Simulation summary

[harmonic transition-state theory on r²SCAN+rVV10//rev-vdW-DF2] N(CH3)2 ligand loss, Al(N(CH3)2)3* → Al(N(CH3)2)2* + N(CH3)2*, on the Al/Sc-terminated Al3Sc(111) surface carrying 5.4 preadsorbed I atoms per nm², simulation cell of 2.03 nm² in the surface plane (remark: the same calculation in rev-vdW-DF2 missed its lab check on clean surfaces' barriers; any barrier to entering the layer is left out; may be too fast, as any rise to the separated fragments isn't counted): log10 of the reactive sticking coefficient at 300 °C, neglecting site blocking by the layer = -7.4
[harmonic transition-state theory on RPBE//rev-vdW-DF2] reaction Rh(C2H4)2(acac)* → Rh(CH3C(O)CHC(CH2)O)(C2H4)2* + H* on Rh(111) precovered with 11.4 Al per nm², 1.57 nm² cell, acac: acetylacetonate (remark: the layer has a lower arrangement that the search missed; the barrier may be far too high, as the path may not begin at the reactant's lowest pose; the surface itself rearranges; the search may have missed a lower arrangement of the layer; may be too fast, as any rise to the separated fragments isn't counted): log10 γ at 300 °C, γ = reaction probability per gas-surface collision = -1.3
[harmonic transition-state theory on optB88-vdW//rev-vdW-DF2] SiH3Cl* → SiH3* + Cl* on the Si-terminated tetragonal WSi2(112) surface with 9.6 CO/nm² preadsorbed, simulation cell of 1.24 nm² in the surface plane (remark: the same calculation in rev-vdW-DF2 missed its lab check on clean surfaces' barriers; the layer has a lower arrangement that the search missed; the surface itself rearranges; counts from the reactant's rearranged layer; the top may be too high, as its layer is in a higher form than the reactant's; the search may have missed a lower arrangement of the layer; may include a further rebuilding of the surface; the layer is metastable): log10 of the reactive sticking coefficient at 300 °C, neglecting site blocking by the layer = -13.3
[harmonic transition-state theory on r²SCAN+rVV10//rev-vdW-DF2] the reaction chd* → cyclo[CH2CHCHCHCHCH]* + H* on Ir(111) precovered with 5.8 CO per nm², 1.03 nm² cell, chd: 1,3-cyclohexadiene (remark: the same calculation in rev-vdW-DF2 missed its lab check on clean surfaces' barriers; the layer rearranges into a higher form than its reference, and a lower one may exist; any barrier to entering the layer is left out; may be too fast, as any rise to the separated fragments isn't counted): log10 of the reactive sticking coefficient at 300 °C, neglecting site blocking by the layer = 0.0
[harmonic transition-state theory on rev-vdW-DF2] reaction Mo(PhEt)2* → Mo(cyclo[C(CHCH3)CHCHCHCHCH])(PhEt)* + H* on Mo(110) precovered with 9.1 CO per nm², 1.75 nm² cell, PhEt: ethylbenzene (remark: this method missed its lab check on clean surfaces' barriers; any barrier to entering the layer is left out; may be too fast, as any rise to the separated fragments isn't counted): log10 of the reactive sticking coefficient at 300 °C, neglecting site blocking by the layer = 0.0
[harmonic transition-state theory on optB88-vdW//rev-vdW-DF2] SiHCl2–Cl bond-breaking step SiHCl3* → SiHCl2* + Cl* on Si-terminated Mo3Si(110) with 3.0 CO nm⁻² preadsorbed, simulation cell of 1.35 nm² in the surface plane (remark: the same calculation in rev-vdW-DF2 missed its lab check on clean surfaces' barriers; any barrier to entering the layer is left out; DFT didn't follow the whole path): log10 of the reactive sticking coefficient at 300 °C, neglecting site blocking by the layer = -0.1
[harmonic transition-state theory on RPBE//rev-vdW-DF2] the reaction Ru(cymene)(chd)* → Ru(cyclo[C(CH(CH2)(CH3))CHCHC(CH3)CHCH])(chd)* + H* on Ru(10-15) precovered with 5.9 CO per nm², 1.69 nm² cell, chd: 1,3-cyclohexadiene, cymene: p-cymene (remark: any barrier to entering the layer is left out; may be too fast, as any rise to the separated fragments isn't counted): log10 of the reactive sticking coefficient at 300 °C, neglecting site blocking by the layer = -28.4
[harmonic transition-state theory on RPBE//rev-vdW-DF2] reaction Ni(CH2CHCH2)(Cp)* → Ni(Cp)* + CH2CHCH2* on Si-terminated NiSi2(111) precovered with 5.2 CH2CHCH2 per nm², simulation cell of 1.15 nm² in the surface plane (remark: the barrier may be too high, as the path starts above the reactants' lowest state; counts from the reactant's rearranged layer; the top may be too high, as its layer is in a higher form than the reactant's; the search may have missed a lower arrangement of the layer; the path may rise further; a lower path may have been missed; only an estimate, as no saddle converged; may be too fast, as any rise to the separated fragments isn't counted): log10 of the reactive sticking coefficient at 300 °C, neglecting site blocking by the layer = -54.4
[harmonic transition-state theory on RPBE//rev-vdW-DF2] the reaction SiH3CH3* → SiH2CH3* + H* on Ni/Si-terminated NiSi(111) precovered with 1.9 Me-amd per nm², 1.54 nm² cell, Me-amd: N,N'-dimethylacetamidinate (remark: the search may have missed a lower arrangement of the layer): log10 of the reactive sticking coefficient at 300 °C, neglecting site blocking by the layer = -7.7
[harmonic transition-state theory on rev-vdW-DF2] reaction AlH(CH3)2* → AlH(CH3)* + CH3* on Al-terminated RuAl(100) precovered with 11.2 CO per nm², simulation cell of 1.07 nm² in the surface plane (remark: this method missed its lab check on clean surfaces' barriers; the layer rearranges into a higher form than its reference, and a lower one may exist; the barrier may be too low, as DFT didn't follow the whole path): log10 of the reactive sticking coefficient at 300 °C, neglecting site blocking by the layer = -20.7
[harmonic transition-state theory on r²SCAN+rVV10//rev-vdW-DF2] the reaction Si2H6* → SiH3SiH2* + H* on Si-terminated NbSi2(10-12) precovered with 5.2 I per nm², 1.53 nm² cell (remark: the same calculation in rev-vdW-DF2 missed its lab check on clean surfaces' barriers; the layer rearranges into a higher form than its reference, and a lower one may exist; any barrier to entering the layer is left out; no saddle, as the path falls straight to the products): log10 of the reactive sticking coefficient at 300 °C, neglecting site blocking by the layer = -0.4
[harmonic transition-state theory on r²SCAN+rVV10//rev-vdW-DF2] reaction AlH3(N(CH3)3)* → AlH2(N(CH3)3)* + H* on Al-terminated Al3Ti(110) precovered with 7.1 Br per nm², simulation cell of 1.4 nm² in the surface plane (remark: the same calculation in rev-vdW-DF2 missed its lab check on clean surfaces' barriers; the layer has a lower arrangement that the search missed; the surface itself rearranges; the layer rearranges into a higher form than its reference, and a lower one may exist; the search may have missed a lower arrangement of the layer; may include a further rebuilding of the surface; may be too fast, as any rise to the separated fragments isn't counted): log10 of the reactive sticking coefficient at 300 °C, neglecting site blocking by the layer = 0.0
[harmonic transition-state theory on r²SCAN+rVV10//rev-vdW-DF2] the reaction SiH4* → SiH3* + H* on Si-terminated C54-TiSi2(111) precovered with 3.7 N(CH3)2 per nm², 1.36 nm² cell (remark: the same calculation in rev-vdW-DF2 missed its lab check on clean surfaces' barriers; the barrier may be far too high, as the top wasn't joined to the reactant; any barrier to entering the layer is left out; no saddle, as the path falls straight to the products): log10 of the reactive sticking coefficient at 300 °C, neglecting site blocking by the layer = -4.9
[harmonic transition-state theory on optB88-vdW//rev-vdW-DF2] reaction SiCl4* → SiCl3* + Cl* on Si-terminated MnP-type RhSi(011) (axes b < a < c) precovered with 3.8 CH2CHCH2 per nm², simulation cell of 1.58 nm² in the surface plane (remark: the same calculation in rev-vdW-DF2 missed its lab check on clean surfaces' barriers; counts from the reactant's rearranged layer; the top may be too high, as its layer is in a higher form than the reactant's; the barrier may be too low, as DFT didn't follow the whole path; may be too fast, as any rise to the separated fragments isn't counted): log10 of the reactive sticking coefficient at 300 °C, neglecting site blocking by the layer = -15.0
[harmonic transition-state theory on optB88-vdW//rev-vdW-DF2] reaction Cu(hfac)(vtms)* → Cu(hfac)* + vtms* on Al-terminated θ-CuAl2(001) precovered with 5.5 C2H5 per nm², 1.83 nm² cell, hfac: hexafluoroacetylacetonate, vtms: vinyltrimethylsilane, SiC5H12 (remark: the same calculation in rev-vdW-DF2 missed its lab check on clean surfaces' barriers; the surface itself rearranges; no saddle was found on the path; may be too fast, as any rise to the separated fragments isn't counted): log10 of the reactive sticking coefficient at 300 °C, neglecting site blocking by the layer = -4.2
[harmonic transition-state theory on r²SCAN+rVV10//rev-vdW-DF2] AlI(ads) → Al(ads) + I(ads) on RhAl(110) (Al/Rh termination) with 8.9 O nm⁻² preadsorbed, simulation cell of 1.01 nm² in the surface plane (remark: the same calculation in rev-vdW-DF2 missed its lab check on clean surfaces' barriers; the surface itself rearranges; may include a further rebuilding of the surface; any barrier to entering the layer is left out): log10 of the reactive sticking coefficient at 300 °C, neglecting site blocking by the layer = 0.0
[harmonic transition-state theory on optB88-vdW//rev-vdW-DF2] reaction IrCl(CO)3* → Ir(CO)3* + Cl* on Si-terminated IrSi(011) (axes b < a < c) precovered with 3.8 N(CH3)2 per nm², simulation cell of 1.57 nm² in the surface plane (remark: the same calculation in rev-vdW-DF2 missed its lab check on clean surfaces' barriers; any barrier to entering the layer is left out; may be too fast, as any rise to the separated fragments isn't counted): log10 of the reactive sticking coefficient at 300 °C, neglecting site blocking by the layer = 0.0
[harmonic transition-state theory on rev-vdW-DF2] SiHCl3* → SiHCl2* + Cl* step on Si-terminated CoSi2(111) at an acetylacetonate (acac) precoverage of 3.4 nm⁻², 1.49 nm² cell, acac: acetylacetonate (remark: this method missed its lab check on clean surfaces' barriers; the layer has a lower arrangement that the search missed; the barrier may be too high, as the path starts above the reactants' lowest state; counts from the reactant's rearranged layer; the top may be too high, as its layer is in a higher form than the reactant's; the barrier may be too low, as DFT didn't follow the whole path): log10 of the reactive sticking coefficient at 300 °C, neglecting site blocking by the layer = -16.9
[harmonic transition-state theory on rev-vdW-DF2] reaction Ni(tmeda)Cl2* → Ni(tmeda)Cl* + Cl* on Al/Ni-terminated NiAl(110) precovered with 6.1 Cl per nm², 1.64 nm² cell, tmeda: tetramethylethylenediamine (remark: this method missed its lab check on clean surfaces' barriers; the barrier may be too high, as the path starts above the reactants' lowest state; the layer rearranges into a higher form than its reference, and a lower one may exist; the search may have missed a lower arrangement of the layer; any barrier to entering the layer is left out; no saddle was found on the path; may be too fast, as any rise to the separated fragments isn't counted): log10 of the reactive sticking coefficient at 300 °C, neglecting site blocking by the layer = 0.0
[harmonic transition-state theory on r²SCAN+rVV10//rev-vdW-DF2] the reaction Al(C2H5)3* → Al(C2H5)2* + C2H5* on Al/Co-terminated CoAl(110) precovered with 14.3 Al per nm², 0.91 nm² cell (remark: the same calculation in rev-vdW-DF2 missed its lab check on clean surfaces' barriers; the saddle has no imaginary mode on a rigid slab; the slab's lower magnetic state isn't used; may be too fast, as any rise to the separated fragments isn't counted): log10 γ at 300 °C, γ = reaction probability per gas-surface collision = 0.0
[harmonic transition-state theory on optB88-vdW//rev-vdW-DF2] reaction Ru(CO)4* → Ru(CO)3* + CO* on Ru/Si-terminated CsCl-type RuSi(110) precovered with 5.1 Cl per nm², simulation cell of 0.97 nm² in the surface plane (remark: the same calculation in rev-vdW-DF2 missed its lab check on clean surfaces' barriers; the barrier may be too high, as the path starts above the reactants' lowest state; the saddle has no imaginary mode on a rigid slab; the layer rearranges into a higher form than its reference, and a lower one may exist; may be too fast, as any rise to the separated fragments isn't counted): log10 of the reactive sticking coefficient at 300 °C, neglecting site blocking by the layer = 0.0